{"formula": "tetragonal VS2", "sg": "P42/mnm, No. 136", "case": "(100)-oriented surface, 8.5-Å-thick slab", "xc": "GGA-PBEsol", "specific surface energy [J/m²]": 0.57}